DFT results

RhPd(10-10) slab (space group P-3m1, No. 164), thickness t = 9.4 Å by DFT (PBEsol) → specific surface energy 2.01 J/m2
AgZn2GaO4 (space group I222, No. 23) by DFT (PBEsol) → calculated energy gap 0.00 eV
CaSnN2 (space group I-42d, No. 122), Sn_i (q = 0), 32-atom host supercell, chemical potentials taken from the elemental phases by r2SCAN+SOC (remark: doubtful: it includes the strain energy of another functional's geometry) → E_f 5.62 eV
antifluorite dipotassium polonide by DFT (PBEsol) → static dielectric constant κ 6.7
LiHf2N3 (space group C2/m) by r2SCAN meta-GGA (remark: doubtful) → effective mass of electrons 0.64 m_0
ZnW8N9 (space group Cc, No. 9), middle pair by DFT (PBEsol) (remark: doubtful: the average over energy may be far from the value at the Fermi level itself, and can even change the other way) → DOS near E_F (about ±0.4 eV) 0.390 states/eV per atom
Y6Bi5Te (space group C2/m, No. 12) by DFT (PBEsol) → θ_D from elastic constants 224.9 K
BiSbTe2Se, nanosheet by r2SCAN+D3(BJ) → E_vac − E_CBM 4.61 eV
B8 baria, P_O, substitution level 1/24 by DFT (PBEsol) → cell spin magnetic moment 1 μB
TaGe2 (space group P3212), Pb substituting for Ge, 1 in 18 by HSE06 hybrid DFT → substitutional energy 1.98 eV
ZrSnS2Se2 (space group Pmn21, No. 31), nanosheet, number of layers: 1 by DFT (PBEsol) → E_vac − E_CBM 6.04 eV
CsH2I (space group Pmmn, No. 59) by r2SCAN meta-GGA → effective mass of electrons 1.17 m_0
ZrCrTa2C4 (space group C2/m, No. 12) by PBEsol+DMFT → largest long-lived d-shell local moment in the paramagnetic state 1.988 μB, largest unscreened (instantaneous) d-shell local moment 2.589 μB
LaPtAs(110) slab (space group I41md, No. 109), thickness t = 8.9 Å by HSE06 hybrid DFT → E_vac − E_CBM 3.53 eV
PbClI (space group P3m1, No. 156) by HSE06 hybrid DFT → calculated minimum direct band gap 3.460 eV
ordered Sc0.5Al0.5N (space group Pmc21, No. 26), Fe_Al, substitution level 1/8 by r2SCAN meta-GGA → calculated maximum gap around the Fermi energy 0.959 eV, calculated occupied-unoccupied gap 0.959 eV